Simulation summary

Within HSE, a C-on-Si antisite defect neighboring interstitial C in 4H-SiC (4H polytype, charge -1, spin 1/2, on the quasi-cubic site of Si, about Cs symmetry, nucleus: C with 1 C at 1.51 Å and 3 Si at 1.83 to 1.94 Å, 1.51 Å from the atom with the most spin) is found to have an isotropic ¹³C hyperfine coupling constant of -22.6 MHz, a dipolar ¹³C hyperfine coupling constant T (A∥ = a_iso + 2T) of 2.69 MHz, a Voronoi spin population of the atom of 0.025 electrons, a local s-channel spin population (PAW-sphere projection) of -0.003 electrons and an integrated p spin density inside the atomic PAW sphere of -0.005 electrons.